At the PBEsol level, monoclinic Ti4CoNi7 [P2/m, monoclinic] (remark: doubtful: the cell and its end members may not have kept one structure) shows an energy of mixing ΔE_mix (reference states: TiCo2 and TiNi2, both in space group Fd-3m) of -1.144 meV per atom.